Crystal	Symmetry	Case	Functional	Remark	Result
HfSiO4	I41/amd	Al on Si's site next to a vacancy of O, charge +1, atom: Hf with 7 O at 2.00 to 2.26 Å, 2.3 Å from the defect	HSE06 ΔSCF on r2SCAN geometries	such values missed their lab check, which had only other elements; the frozen core may make Hf's shifts 10 to 20% too large	Hf 4f BE shift vs. pristine crystal 0.61 eV
otherwise H-covered Ge(110)	-	gain peak (mostly the antisymmetric B-H stretch of BH2 bonded to Ge) in the infrared difference spectrum (after less before, reacting groups only, field normal to the surface, 20 cm-1 line width) of the step BH3(g) → BH2* + H* (at two bonded surface atoms (bare Ge and bare Ge)), 1.4 nm² cell	r2SCAN+rVV10	the product may have lower forms	wave number (harmonic) 2677 cm⁻¹
gas-phase reaction HfCp2Cl2 + Si(NH2)4 → Hf(NH2)CpCl2 + Si(NH2)3(cyclo[CHCHCHCHCH])	-	second reactant: a molecular model of an amino group; surface modeled: silicon nitride	transition-state theory with Eckart tunneling on PBE0-D3(BJ)//ωB97X-D3(BJ)	not checked against measurements; another of the model's groups binds in the highest saddle, which may lie too low	log10 k at 100 °C (high-pressure limit, k in cm³ molecule⁻¹ s⁻¹) -31.8; log10 k at 200 °C (high-pressure limit, k in cm³ molecule⁻¹ s⁻¹) -28.7; log10 k at 300 °C (high-pressure limit, k in cm³ molecule⁻¹ s⁻¹) -26.7; log10 k at 400 °C (high-pressure limit, k in cm³ molecule⁻¹ s⁻¹) -25.2
chlorinated α-phase Al2O3(0001) bearing 5.1 terminal chlorine (Cl) and 5.1 bridging OH groups per nm²	-	Ti atom (in C9H21O3Ti; bonded to 3 O, and to 3 O of the surface) of the adsorbed product of the step O-H* + Ti(OiPr)4 → O-Ti(OiPr)3* + iPrOH, at a coverage of 0.73/nm²	r2SCAN+rVV10	the product may have lower forms	d_min(Ti–O) 1.75 Å; length of the longest titanium–oxygen bond 1.95 Å; shortest Ti–O bond length to the surface 2.08 Å; longest Ti–O bond length to the surface 2.23 Å; height relative to the topmost heavy atom of the surface before adsorption -1.0 Å
amorphous oxide with a metal composition of In:Ga:Zn = 4:2:3	-	O atom (neighbours Ga at 1.91 Å (which has 5 O), Ga at 2.13 Å (5 O), Ga at 2.23 Å (5 O), In at 2.25 Å (5 O)), undefected host, quenched structure no. 6, broadening width 1 eV, energies corrected to reproduce the experimental peak in ZnO	r2SCAN with a full core hole	not checked against measurements; a learned potential made the glass	oxygen K-edge photoabsorption cross section at peak 1 of 2 1.32 Mb; oxygen K-edge photoabsorption cross section at peak 2 of 2 0.75 Mb
the gas-phase protolysis AlH(CH3)(NH2) + NH3 → AlH(NH2)2 + CH4	-	-	PBE0-D3(BJ)//ωB97X-D3(BJ)	the same calculation in ωB97M-V missed its lab check on activation energies	enthalpic barrier at 298 K from infinitely separated reactants along the singlet reaction path 25.4 kJ/mol
the reactant complex of the gas-phase ligand exchange Ni(CH2CHCH2)Cp + In(CH3)3 → Ni(CH3)Cp + In(CH2CHCH2)(CH3)2	-	singlet	ωB97X-D3(BJ)	-	In-C internuclear distance for the bond formed in going from reactants to products 3.44 Å; Mayer bond order for the indium–carbon bond established in the course of the reaction 0.00
adsorbate-free α-quartz SiO2(0001) terminated by siloxane bridges	-	etch step (*O)2SiF2 + HF(g) + HF(g) → (*O)SiF3 + *OH + HF(g) (HF breaking the Si-O back bond, with a second HF as the proton's relay; once the site has reacted with 2 HF), A_cell = 1.44 nm²	transition-state theory on r2SCAN+rVV10	this method missed its lab check on barriers	log10 of the elementary-step rate constant in s⁻¹ from the adsorbed state at T = 25 °C 0.0; log10 of the elementary-step rate constant in s⁻¹ from the adsorbed state at T = 250 °C 4.8; log10 of the elementary-step rate constant in s⁻¹ from the adsorbed state at T = 600 °C 7.3
anatase TiO2	-	nickel incorporated on the titanium sublattice, charge -1, spin 1/2, about D2d symmetry, nucleus: Ti with 6 O at 1.85 to 1.99 Å, 3.75 Å from the atom with the most spin, mean of 4 alike	r2SCAN on HSE06 geometries	not checked against measurements	⁴⁷Ti QCC -13.5 MHz
bare β-Ga2O3(010)	-	C atom (in C2H6N; bonded to 3 H and N; C-N 1.46 Å) of reacted SiH(NMe2)3 (split into C4H12N2Si (on Ga and O), H (on Ga) and C2H6N (on Ga)), coverage 0.73 per nm²	PBEsol ΔSCF on r2SCAN+rVV10 geometries	not checked against measurements; the surface is metastable, as it has a lower form; other products may be lower	C 1s core-level shift relative to C bonded to 3 H and N in gas-phase SiH(NMe2)3 -0.58 eV
amorphous In-Ga-Zn oxide (In:Ga:Zn = 10:1:1)	-	O atom (bonded to 3 In and 1 Ga; 3.03 Å from the defect) at an O vacancy holding two H (charge +2; as one H on metal and a hydroxyl; the missing O was bonded to 2 Ga and 1 Zn; nearest metals Ga at 1.8 Å, Zn at 1.9 Å, Ga at 2.8 Å, Ga at 3.2 Å and In at 3.5 Å)	r2SCAN	such values missed their lab check; a learned potential made the glass	electric quadrupole coupling constant C_Q of the O-17 nucleus 3.32 MHz; η (EFG) 0.38
Pt(111)/wz-Al0.67Sc0.33N(0001)/Pt(111) heterostructure under short-circuit conditions	-	8 cation planes thick, ordered alloy with zigzag chains of the rarer cation, fcc Pt strained to fit the film, abrupt single-domain model, with Hf in place of all the outermost cations at its top interface, polarized toward the top interface, planes counted from the interface that the polarization points away from	r2SCAN+rVV10	not checked against measurements	g(EF) for cation layer 1 0.021 per eV per cation; g(EF) for cation layer 2 0.0042 per eV per cation; g(EF) for cation layer 3 0.00040 per eV per cation; g(EF) for cation layer 4 9.8e-05 per eV per cation; g(EF) for cation layer 5 7e-05 per eV per cation; g(EF) for cation layer 6 0.00039 per eV per cation
oxygen-assisted abstraction Rh(CH2CHCH2)(CO)2* + O* → Rh(CH2CHCH2)(CO)* + CO2* on Rh(111) precovered with 7.9 O per nm²	-	slab cell with a surface area of 1.01 nm²	harmonic transition-state theory on RPBE//rev-vdW-DF2	the layer rearranges into a higher form than its reference, and a lower one may exist; the search may have missed a lower arrangement of the layer; may be too fast, as any rise to the separated fragments isn't counted	log10 of the site-normalized forward rate constant in s⁻¹ at unit coverages, 200 °C -1.4; log10 of the site-normalized forward rate constant in s⁻¹ at unit coverages, 300 °C 1.1; log10 of the site-normalized forward rate constant in s⁻¹ at unit coverages, 400 °C 2.9
amorphous In-Ga-Zn oxide (In:Ga:Zn = 3:2:1)	-	O atom (bonded to 2 In, 1 Ga and 1 Zn; 2.73 Å from the defect) at interstitial H (charge -1; as H on metal; nearest metals Zn at 1.8 Å, In at 1.9 Å, Ga at 2.6 Å, Ga at 3.0 Å and In at 3.0 Å)	r2SCAN	not checked against measurements; a learned potential made the glass; usually not the lowest form at this charge; without the cell's charged background, about 0.2 eV higher per unit of positive charge; with the core hole its sign may differ	initial-state ΔBE(O 1s) vs. the O mean in the defect-free film 0.38 eV; initial-state O 1s core-level shift (CLS) from the same atom's binding energy in the pristine structure -0.31 eV
shorted FeCAP made of (001)-oriented Pca21 HfO2 and W(110) electrodes	-	8 cation planes thick, bcc W strained to fit the film, abrupt single-domain model, polarization counted from cubic fluorite, with 1/2 H added for each outermost cation at its top interface, polarized toward the top interface	PBEsol on r2SCAN+rVV10 geometries	not checked against measurements	change in electron barrier height at the top interface relative to the stoichiometric interface -0.15 eV
Ti2AlN	P63/mmc	Fe migration by the vacancy mechanism, on Al's site, paired with a vacancy of Al	PBEsol on r2SCAN geometries	not checked against measurements	Eb(solute–vacancy), with Eb > 0 for attraction -0.05 eV
orthorhombic HfO2	Pca21	defect pair of scandium incorporated on the hafnium sublattice and hydrogen at an interstitial site, charge 0, C1 symmetry, local vibrational mode: the highest of 3, mainly a stretch of O-H	HSE06 at r2SCAN's lattice	-	wave number within the harmonic approximation 3694 cm⁻¹
Ag diffusion along the Σ3 (111)[1-10] symmetric tilt grain boundary in fcc Cu	-	-	RPBE	the same calculation in r2SCAN missed its lab check	activation energy Q for diffusion parallel to [1-10], incl. any defect formation 1.53 eV; activation energy Q for diffusion parallel to [11-2], incl. any defect formation 1.53 eV; activation energy in the easiest direction minus the bulk value -0.03 eV; segregation-corrected activation energy difference, Qgb + E_seg − Q_bulk (easiest direction) -0.03 eV
cubic Pd	Fm-3m	diffusion of interstitial argon, in its equilibrium configuration Ar kicks out a host Pd atom and occupies its site	r2SCAN	not checked against measurements; run without spin, though r2SCAN would give the crystal moments; the small cell strains the interstitial, raising its energy; the small cell strains the saddle, raising its energy; a lower path may have been missed; reaching this path from the most stable site may cost more	Em (3D diffusion, without ZPE) 0.24 eV; zero-point-corrected energy barrier to three-dimensional migration 0.24 eV
inward diffusion of O at the Si-terminated tetragonal WSi2(112) surface	-	the most weakly bound atom of an adsorbed layer of 4.8 O atoms/nm² (4 per cell), with the others left on the surface, from its most stable site on the surface to that up to 2.15 Å deep	BEEF-vdW on rescaled rev-vdW-DF2 geometries	not checked against measurements; a lower route may have been missed; the saddle leads to a state with another adatom moved; not the effective barrier, as the route passes a lower minimum that would trap the atom	transition-state energy relative to the initial state, excluding zero-point energy 2.77 eV
orthorhombic CdPt2Ca2	Immm	-	RPBE	not checked against measurements	SF, summed over both spins 20.2 Å⁻²; average carrier speed at the Fermi level 7.38 ×10⁵ m/s; DOS at EF 0.428 states/(eV atom)
hydroxylated monoclinic ZrO2(001), with 7.5 bridging OH per nm²	-	N atom (in C12H29N3Ta; bonded to C and Ta) of the adsorbed product of the step O-H* + Ta(NtBu)(NEt2)3 → O-Ta(NtBu)(NEt2)2* + HNEt2, coverage 0.93 per nm²	PBEsol ΔSCF on r2SCAN+rVV10 geometries	not checked against measurements; the product may have lower forms	core-level N 1s binding-energy shift (relative to N bonded to C and Ta in gaseous Ta(NtBu)(NEt2)3) -0.30 eV
amorphous GaZnO_x (Ga/Zn = 2/1)	-	Ga atom (bonded to 5 O at 1.91 to 2.02 Å), defect-free, melt-quenched sample 6	r2SCAN	such values missed their lab check; a learned potential made the glass	nuclear quadrupole coupling constant C_Q of ⁷¹Ga 25.0 MHz; η (EFG) 0.17
the aqueous cleavage of the Si-O bond of SiF2-O in the ring SiF2O(SiH2O) (a cluster model of strained SiO2) by H3PO4	-	3 further explicit waters, etchant at 1 mol/L, associative path	LC-ωPBE-D3(BJ)/SMD//B3LYP-D4	this method missed its lab check	ΔG‡ at 25 °C (maximum rise in G from the reactants or any prior minimum) 45.8 kJ/mol; log10 of the reaction rate per bond in 1/s from the Eyring equation at 25 °C with 1 M etchant 4.8